[SevenNet-0 (machine-learned potential)] CoNi2Fe3 (C2/m) (remark: doubtful: the cell and its end members may not have kept one structure): energy of mixing from NiFe and CoFe in the P4/mmm structure = 14.85 meV/atom